Simulation summary

Formula & Case & Theory & Remark & Shortest Co-Al contact [Å] & Shortest Co-Ni contact [Å] & Q$_{Bader}$ of solute Co [e] & Expansion normal to the boundary relative to the clean boundary [Å] \\
\hline
Co substituting for Ni at the Σ9 (221)[1-10] symmetric tilt grain boundary in CsCl-type NiAl & 4.06 solute atoms per nm² & r²SCAN & a lower structure may exist; the solute's site lies off the boundary plane & 2.42 & 2.64 & -2.03 & -0.04 \\